First-principles data

| Formula | Symmetry | Theory | Remark | Energy of formation [eV per atom] |
|---|---|---|---|---|
| Pd4As | P-421c | TM | doubtful: it includes the strain energy of another functional's geometry | -0.31 |
| Sc2ZrNiCu2Al2Ga | Amm2 | PET-OMat-S (machine-learned potential) | doubtful: it relaxed to a cell whose proportions differ from the given one's by over 8% | -0.53 |
| ordered ZrSe$_{1.75}$S$_{0.25}$ | R3m | LDA | doubtful: it includes the strain energy of another functional's geometry | -1.35 |
| Ba$_6$GaBi$_2$ | P$\bar{6}$2m | rVV10 | doubtful: it includes the strain energy of another functional's geometry | -0.62 |
| ZrTaC$_2$ | C2/m | r2SCAN | - | -0.93 |
| Ba$_4$SbAsH$_2$ | Imma | HSE06 | - | -1.01 |
| ordered AlP$_{0.6}$Sb$_{0.4}$ | Imm2 | OFR2 | doubtful: it includes the strain energy of another functional's geometry | -0.43 |
| SrMgAu | Pnma | MS1 | doubtful: it includes the strain energy of another functional's geometry | -0.64 |
| Nb$_8$Sn | I4/mmm | MS-B86bl | doubtful: it includes the strain energy of another functional's geometry | -0.06 |
| MgAl$_2$Se$_3$S | Cm | TM | - | -1.01 |
| Ta$_2$NbWC$_4$ | R3m | N12 | doubtful: it includes the strain energy of another functional's geometry | -0.46 |
| Cs$_2$PdH$_2$ | Pnnm | PBEsol | - | -0.26 |
| Ba3ZrRu2O9 | P63/mmc | r2SCAN+D3(BJ) | - | -2.60 |
| ZrRuIn | Cmcm | PBEsol | - | -0.37 |
| ZnGaNO | Pmc2$_1$ | PBEsol+D3(BJ) | doubtful: it includes the strain energy of another functional's geometry | -0.98 |
| Zr$_3$Zn$_3$N | Fd$\bar{3}$m | MACE-MPA-0 (machine-learned potential) | - | -0.76 |